Calculated properties

When a neutral vacant Te site (site 2 of 7) in Hg4Zn3Te7 (Cm, monoclinic) (42-atom simulation cell, with respect to the elemental phases) is calculated with WC (remark: doubtful: it includes the strain energy of another functional's geometry), the E_form is 1.99 eV. We ran r²SCAN+D4 on BaTlAs(11-20) surface (P3m1, trigonal) (11.5 Å thin film) and found that its theoretical electronic band gap is 0.69 eV.